DFT results

Li2Y2Zn15 [#166]; r²SCAN; volume per atom: 15.5 A^3/atom
Fe3CoAl [Cm]; r²SCAN; volume per atom: 11.9 A^3/atom